We ran r²SCAN on HfRu3Ga2 (space group P-3m1) (remark: metallic, and in good metals electrons carry most of the heat) and found that its B/G is 2.16, its compressional wave velocity is 5.49 km/s, its shear wave velocity is 2.94 km/s, its mean sound velocity vm is 3.28 km/s, its characteristic Debye temperature Θ is 400 K and its minimum lattice contribution to the thermal conductivity is 1.1 W m-1 K-1.
We ran r²SCAN on Sc3Ru2PtGa3 (space group P-62m) and found that its interband ε2 at 3 eV is 14 and its interband ε2 at 5 eV is 9.1.
When Cr2MnGa (space group Imm2) is calculated with r²SCAN, the shortest Cr–Cr bond length is 2.59 Å, the dNN(Cr–Mn) is 2.60 Å and the dNN(Cr–Ga) is 2.64 Å.
When Rh2MnSi (space group P4/mmm) is calculated with r²SCAN, the interband ε2 at 3 eV is 15 and the interband ε2 at 5 eV is 7.5.
We ran r²SCAN on AcGeF7 (space group P2_1/m) and found that its average volume per atom is 15 Å^3/atom.
We ran r²SCAN on Sr2YNbO6 (space group P21/c) and found that its bulk elastic modulus is 147 GPa.
When Ca2RhSi (space group R3m) is calculated with r²SCAN+rVV10, the maximum ρλ over the transport axes is 26.7 ×10⁻¹⁶ Ω m².
We ran r²SCAN on Ru2MoAl (space group P4/mmm) and found that its number of electrons in occupied 4d states per Ru atom is 7.4, its DOS-weighted average of E − EF over occupied Ru 4d states is -3.02 eV, its number of electrons in occupied 4d states per Mo atom is 5.0, its DOS-weighted average of E − EF over occupied Mo 4d states is -3.21 eV, its number of electrons in occupied 3p states per Al atom is 2.1 and its DOS-weighted average of E − EF over occupied Al 3p states is -4.10 eV.